TASK on r2SCAN geometries run on GaP (F-43m) with a substitutional silicon concentration of 1.5×10²¹ cm⁻³ (6.25% of the phosphorus sublattice), periodic dopants in charge state q = 0, undoped lattice parameters from r2SCAN, w/o SOC (remark: the same calculation in HSE06 missed its lab check; the mass is rough, as the band is strongly mixed) finished: m*h,opt = 0.451 m₀, ħω_p = 2.17 eV
r²SCAN run on Nb₄N₃ [I4/mmm], In diffusing by the vacancy mechanism, substitutional on the Nb site, paired with a Nb vacancy, chemical potentials limited by the elemental phases or spontaneous vacancy formation, competing compounds neglected (remark: this method missed its lab check; diffusion in real samples may be far faster) finished: Nb-rich activation energy for diffusion via equilibrium vacancies = 4.92 eV, N-rich activation energy for diffusion via equilibrium vacancies = 3.29 eV
RPBE run on W occupying the Si site at the Σ9 (221)[1-10] symmetric tilt grain boundary of fluorite-type CoSi₂, one impurity atom per 1.27 nm² (remark: not checked against measurements) finished: free-surface minus interface segregation energy per solute atom (Rice-Wang, negative = embrittling), with the solute at its as-cleaved surface site = 1.67 eV
RPBE-D3//r2SCAN+rVV10 run on RuCp2 adsorbed on GaN(0001), with three Cl for every four top Ga atoms, molecular adsorbate, areal density 0.95 nm⁻² (remark: not checked against measurements; the gap nearly closes, so it's sensitive to the cell and method; the slab has an unscreened polarization field) finished: adsorption energy E_ads (negative = exothermic) = -0.45 eV
r2SCAN with a full core hole run on amorphous InGaZnO₄ generated with a cooling rate of 3 K/ps, O atom (of those within 4 Å) whose 1s level changes most at an O vacancy (charge +2) (remark: such values missed their lab check; a learned potential made the glass; some sites aren't minima in HSE06; some sites include a lasting rearrangement of the glass) finished: centroid energy Ec of the O K-edge X-ray absorption spectrum (integration window 528–548 eV, 1 eV broadening, measured ZnO peak as energy calibrant, largest value for 38 sites) = 539.12 eV, 1σ scatter in the centre of gravity of the oxygen K-edge absorption among 38 sites = 0.30 eV, centroid of the O K-edge X-ray absorption spectrum from 528 to 548 eV, broadened by 1 eV, aligned to the experimental peak of ZnO and averaged over the 4 O sites coordinated by 2 In and 2 Ga = 538.72 eV, 5-site mean of the normalised first moment M1/M0 of the O K-edge XAS for absorbers bonded to 2 In, 1 Ga and 1 Zn (528–548 eV integration window, 1 eV broadening, calibrated against the measured ZnO peak) = 538.38 eV, center of gravity of the O K-edge absorption from 528 to 548 eV (mean of the 3 sites coordinated to 3 In, 1 eV broadening, energy scale calibrated to the measured ZnO peak) = 538.04 eV, 3-site mean of the normalised first moment M1/M0 of the O K-edge XAS for absorbers bonded to 1 In, 2 Ga and 1 Zn (528–548 eV integration window, 1 eV broadening, calibrated against the measured ZnO peak) = 538.62 eV
r²SCAN run on Nb [Im-3m], free-standing (110) nanofilm (thickness 1.17 nm), thickness: 5 atomic layers, adsorbate: N (ordered, top side only), coverage: 6.4 atoms/nm² (remark: not checked against measurements; magnetic here, unlike the bulk, perhaps spuriously) finished: [E(slab + n N) − E(slab) − (n/2) E(N₂)]/n without ZPE = -2.00 eV
rev-vdW-DF2 run on hydroxyl-covered (0001) plane of α-phase Al₂O₃ with 15.3 × 10¹⁴ bridging OH groups per cm², ordered monolayer of the aminosilane C16H34F3NSi (O-H* + R-SiMe2(NMe2) → O-SiMe2R* + HNMe2, R = 12,12,12-trifluorododecyl), areal density 2.04 nm⁻², 2-molecule supercell finished: N_gauche in the tails = 1 per cell, average number of bonds formed with the substrate = 1 per molecule, avg. bond length, adsorbate Si to substrate O = 1.67 Å
RPBE ΔSCF on r2SCAN+rVV10 geometries run on pristine TiN(100), N atom (in C2H6N; bonded to 2 C, and to Ti of the surface) of the adsorbed product of the step Hf(NMe2)3* → Hf(NMe2)2* + NMe2* (earlier: Hf(NMe2)4 dissociates at its bond to NMe2), at a coverage of 0.86/nm² (remark: its lab check passed, but had no case like this; the program warned about the relaxation's electronic state; the product may have lower forms) finished: binding energy of the N 1s photoemission line (zero at the Fermi level, calibrated using one measured line) = 397.79 eV, ΔBE(N 1s) vs. the substrate peak = 0.57 eV
r2SCAN+rVV10 run on SnO₂ glass, one Ar atom, static, min.-energy site, 1 cell, d(center–nearest atom) = 2.71 Å in pristine glass, min. contact d(Ar···O) = 2.81 Å (remark: a learned potential made the glass) finished: highest harmonic vibrational wavenumber of the guest in the rigid glass = 190 cm-1, harmonic vibrational frequency of the guest's 2nd highest mode with the glass atoms frozen = 110 cm-1, 3rd highest harmonic normal-mode frequency of the gas species with the glass network fixed = 60 cm-1
HSE06 on r2SCAN geometries run on a-In-Zn-O (cation ratio In:Zn = 1:3), Zn atom (bonded to 3 O; to 4 O without the defect; 2.30 Å from the defect) at an O vacancy (charge +2; the missing O was bonded to 1 In and 4 Zn; nearest metals Zn at 2.0 Å, Zn at 2.1 Å, Zn at 2.3 Å, In at 2.4 Å and Zn at 3.0 Å) (remark: such values missed their lab check; a learned potential made the glass; includes a lasting rearrangement of the glass) finished: zinc-67 quadrupolar coupling C_Q = 50.3 MHz
r2SCAN ΔSCF run on amorphous multicomponent oxide with In, Ga and Zn cations in a mole ratio of 1:2:1, O atom (neighbours Ga at 1.81 Å (which has 4 O), Zn at 1.87 Å (3 O), In at 2.08 Å (5 O); 2.71 Å from the defect) at an O vacancy (charge 0; the missing O was bonded to 1 In, 1 Ga and 1 Zn; nearest metals Ga at 1.7 Å, In at 1.8 Å, Zn at 1.9 Å, Ga at 3.7 Å and In at 4.0 Å) (remark: not checked against measurements; a learned potential made the glass) finished: O 1s binding energy relative to the average for oxygen in the defect-free film = -0.31 eV
HSE06 on r2SCAN geometries run on β-Ga2O3 (C2/m) with Mn on 4.17% of the Ga sites (1.6×10²¹ cm⁻³), periodic array of neutral dopants, site beside 6 O, at the undoped r2SCAN lattice, site symmetry m, no spin-orbit coupling (remark: not checked against measurements; another form is close in energy, and other methods may prefer it) finished: calculated mean energy of the second-lowest spin-majority Mn d level within the gap, measured from the valence-band maximum = 4.03 eV, calculated bottom of the second-lowest majority-spin Mn d level in the gap (above the valence band edge) = 4.00 eV, calculated top of the second-lowest majority-spin Mn d level in the gap (above the valence band edge) = 4.06 eV, filling of the second-lowest in-gap Mn d level (majority spin) = 0.0 %, share on Mn of the second-lowest majority-spin Mn d level in the gap = 67 %